Computed values

Q: What does r2SCAN+D3(BJ) give for a neutral Te vacancy defect (site 1 of 4) in Sb2SeTe2 [#1] (30-atom simulation cell, with respect to the elemental phases)?
A: The formation energy is 1.43 eV.

Q: What does PBE give for Cd2Zn2SiGeS8 [#12]?
A: The shear modulus (Hill average) is 23.47 GPa, the Young's modulus (Hill average) is 63.36 GPa, the highest zone-centre vibration of the computed cell is 393.3 cm⁻¹, the energy of mixing from CdZnGeS4 and CdZnSiS4 in the Imma structure is 0.160 meV/atom, the Poisson's ratio (Hill average) is 0.350 and the longitudinal speed of sound in a polycrystal is 4.948 km/s.